Calculated properties

We ran DFT (r2SCAN) on Pb_Si (next to 4 Hf and 4 Si) in C49 HfSi2 (5% Pb doping) and found that its lattice constant a is 3.692 angstrom, its lattice constant b is 14.71 angstrom, its c lattice constant is 3.667 angstrom, its ⟨d⟩ from the doped site to its 8 NNs is 2.823 angstrom and its volume change per atom is 2.544 %.